rhombohedral ScRh4Zn3 (R-3m) was studied in r²SCAN, where its G-modulus equals 73.6 GPa, its Young modulus equals 194 GPa, its Poisson's ratio (μ) equals 0.32, its D_calc equals 9.68 g/cm3, its B equals 181 GPa and its Ranganathan–Ostoja-Starzewski anisotropy index equals 0.41. Within r²SCAN+rVV10, Cu2SbTe2 (P63/mmc) is found to have a G-modulus of 17.5 GPa, a Young modulus of 46.7 GPa, a Poisson's ratio (μ) of 0.33, a D_calc of 7.41 g/cm3, a B of 43.2 GPa and a Ranganathan–Ostoja-Starzewski anisotropy index of 1.3.